Simulation summary

According to MACE-MPA-0 (machine-learned potential), tetragonal Cu2RuW (space group I4/mmm) has a bulk modulus K of 237 GPa.

According to PBEsol, CsMg4PAs2 (space group P4/mmm) has a bulk modulus K of 30 GPa.

At the PET-OMAD-S (machine-learned potential) level, orthorhombic HfB (space group Cmcm) shows a bulk modulus K of 175 GPa.

At the PBEsol level, rhombohedral CdSrO2 (space group R-3m) shows a bulk modulus K of 115 GPa.

According to PBEsol, cubic CdInYLa (space group F-43m) has a bulk modulus K of 58 GPa.

At the PET-OMat-S (machine-learned potential) level, hexagonal CuIrLa (space group P-6m2) shows a bulk modulus K of 93 GPa.

At the PBEsol level, LaCoPt2Al2 (space group Cccm) shows a bulk modulus K of 151 GPa.

According to PBEsol, hexagonal Ni3Pd3Ge2Si (space group P-62m) has a bulk modulus K of 196 GPa.

According to rVV10, In4Se3S (space group R3m) has a bulk modulus K of 29 GPa.

At the GFN1-xTB (tight binding) level, In3PAs2 (space group P63mc) shows a bulk modulus K of 58 GPa.

At the SevenNet-l3i5 (machine-learned potential) level, MgYNi2P2 (space group P-3m1) shows a bulk modulus K of 102 GPa.

At the PBEsol level, Fe2Al3 (space group P-3m1) (remark: not the ground state) shows a bulk modulus K of 120 GPa.

At the HSE06 level, orthorhombic Ga3InSb2As2 (space group Amm2) shows a bulk modulus K of 57 GPa.

According to MACE-MPA-0 (machine-learned potential), Ca2MgO3 (space group P-3m1) has a bulk modulus K of 115 GPa.

According to PBEsol, trigonal Zn7HgS8 (space group P3m1) has a bulk modulus K of 75 GPa.

According to HSE06, tetragonal AlCoCaSi2 (space group I-4m2) has a bulk modulus K of 107 GPa.

According to PBEsol, orthorhombic GaInSSe (space group Pmn2_1) has a bulk modulus K of 32 GPa.

According to PET-OMAD-S (machine-learned potential), tetragonal HgRuMo (space group I4mm) has a bulk modulus K of 170 GPa.

At the r2SCAN level, cubic InAu3 (space group Pm-3m) shows a bulk modulus K of 129 GPa.

At the PBEsol level, orthorhombic HfTiZrN3 (space group Imm2) shows a bulk modulus K of 275 GPa.

At the PBEsol level, rhombohedral Ga6InP5As2 (space group R3m) shows a bulk modulus K of 76 GPa.

At the PET-OMat-S (machine-learned potential) level, La2PTe (space group P4/mmm) shows a bulk modulus K of 66 GPa.

At the LDA level, tetragonal In2ZnSe4 (space group P-42m) shows a bulk modulus K of 48 GPa.

According to r2SCAN, TiO2(B) (space group C2/m) has a bulk modulus K of 200 GPa. In experiments on TiO2 (rutile, P42/mnm), the bulk modulus is 215.5 GPa (adiabatic, ultrasonic).

According to MACE-MPA-0 (machine-learned potential), tetragonal CuAuV2 (space group P4/mmm) has a bulk modulus K of 157 GPa.

According to MACE-MPA-0 (machine-learned potential), tetragonal GaZn2SrSi (space group I4mm) has a bulk modulus K of 54 GPa.

At the PET-OMat-S (machine-learned potential) level, monoclinic Ga3InAs3Sb (space group Pm) shows a bulk modulus K of 51 GPa.

At the PBEsol level, monoclinic GaLu3SiGe3O14 (space group C2/m) shows a bulk modulus K of 223 GPa.

At the PBEsol level, tetragonal AlHg2CuSe4 (space group I-42m) shows a bulk modulus K of 61 GPa.

According to HSE06, orthorhombic Mo2BC (space group Amm2) has a bulk modulus K of 354 GPa.

At the MACE-MPA-0 (machine-learned potential) level, FeCo2PdN (space group P4/mmm) shows a bulk modulus K of 185 GPa.

At the rev-vdW-DF2 level, trigonal LuGeTe3 (space group P-31m) shows a bulk modulus K of 25 GPa.